First-principles data

Y2Mn2N3Cl3 [P-6m2] / PET-OMat-S (machine-learned potential) / elastic stiffness constant C44 13.11 GPa
InAlN2 [P3m1, no. 156] / GW (G₀W₀@PBE) / calculated E_gap 1.71 eV; vs expt.: Al0.5In0.5N (alloy, wurtzite, P63mc): optical gap 2.56 eV (film, sputtered on sapphire, degenerate n-type 10^20-10^21 cm-3, Burstein-Moss shifted)